Q: What does PBE0@PBE give for Ag2H6SeSO10 [P1] (using the Na2H6SeSO10 cell parameters)?
A: The computed smallest direct gap is 4.379 eV.

Task: estimate the PW91 result for ordered Hf0.5Zr0.5O2 [P-4m2].
Answer: computed smallest direct gap 4.333 eV

Task: estimate the HSE06@PBE result for ordered Hf0.25Zr0.75O2 [Pmm2].
Answer: computed smallest direct gap 6.233 eV

Q: What does GW (G0W0 from PBE) give for LiCuBr2 [P-4m2] (-1.5% biaxial strain parallel to (001))?
A: The computed smallest direct gap is 3.158 eV.